Calculated properties

Hf0.5Zr0.5O2 (polar orthorhombic, Pca2_1) co-doped with Gd on 12.5% and Ti on 6.25% of cation sites, with charge-compensating vacancies on 3.12% of the O sublattice, zero external stress, single Hf13Zr13Gd4Ti2O62 SQS cell, concerted ferroelectric switching by O migration across the cation layers via Pbcm by r2SCAN (remark: not checked against measurements; the polar phase is strongly distorted) → ΔEsw (switching barrier) 144.5 meV per formula unit, relative energy of the reversed state (initial state = 0, dopants not redistributed) 42.0 meV per formula unit, ferroelectric polarization Ps along c, half of the total reversal 2P_s 70.4 μC/cm²
polar orthorhombic Pca21 phase of HfO2 in which aluminum replaces 6.25% of the cations, filling consecutive cation planes normal to c one at a time, and 1.56% of the oxygen atoms are removed for charge balance, zero stress, Hf30Al2O63 supercell, homogeneous switching with the polar and spacer layers exchanging roles by LDA (remark: not checked against measurements; another path to the same state is lower) → ΔEsw (switching barrier) 116.1 meV per formula unit
Hf0.5Zr0.5O2 (polar orthorhombic, Pca2_1) co-doped with Gd on 6.25% and Ge on 3.12% of cation sites, with charge-compensating vacancies on 1.56% of the O sublattice, zero stress, single Zr15Hf14Gd2GeO63 SQS, lowest-energy unconstrained switching path found, 32 f.u. reversed by HSE06 on r2SCAN+rVV10 geometries (remark: not checked against measurements) → ΔEsw (switching barrier) 27.8 meV per formula unit
Al/Ta co-substituted Pca2₁ ZrO2 (Al on 6.25% of cation sites, Ta on 6.25% of cation sites), zero external stress, single Zr28Al2Ta2O64 SQS cell, concerted ferroelectric switching by O migration across the cation layers via Pbcm by PBEsol (remark: not checked against measurements) → ΔEsw (switching barrier) 128.2 meV per formula unit, relative energy of the reversed state (initial state = 0, dopants not redistributed) 2.5 meV per formula unit, ferroelectric polarization Ps along c, half of the total reversal 2P_s 73.6 μC/cm²
wurtzite ZnO with Mg on 16.7% of the cation sites, (0001) film at +2% biaxial strain, one quasi-random Zn40Mg8O48 cell, lowest unconstrained path found for polarization reversal in 48 formula units by HSE06 on r2SCAN+rVV10 geometries (remark: not checked against measurements) → ΔEsw (switching barrier) 49.2 meV per formula unit
HfO2 (polar orthorhombic, Pca2_1) co-doped with Y on 6.25% and Ce on 3.12% of cation sites, with charge-compensating vacancies on 1.56% of the O sublattice, zero external stress, single Hf29Y2CeO63 SQS cell, concerted ferroelectric switching by O migration across the cation layers via Pbcm by r2SCAN+rVV10 (remark: not checked against measurements) → ΔEsw (switching barrier) 161.0 meV per formula unit, relative energy of the reversed state (initial state = 0, dopants not redistributed) 15.1 meV per formula unit, ferroelectric polarization Ps along c, half of the total reversal 2P_s 68.6 μC/cm²
Y/Nb co-substituted Pca2₁ ZrO2 (Y on 6.25% of cation sites, Nb on 6.25% of cation sites), Zr28Y2Nb2O64 SQS (one configuration), (001) film strained biaxially by 0%, collective polarization reversal with role reversal of polar and spacer layers by HSE06 on r2SCAN+rVV10 geometries (remark: not checked against measurements) → ΔEsw (switching barrier) 29.7 meV per formula unit
polar Pca2₁ phase of ZrO2 with 6.25 cat.% Ge, Zr30Ge2O64 SQS (one configuration), (111) film strained biaxially by +1%, collective polarization reversal, anions crossing the cation planes, Pbcm-mediated by r2SCAN (remark: not checked against measurements) → ΔEsw (switching barrier) 182.7 meV per formula unit, relative energy of the reversed state (initial state = 0, dopants not redistributed) 4.7 meV per formula unit, ferroelectric polarization Ps along c, half of the total reversal 2P_s 81.3 μC/cm²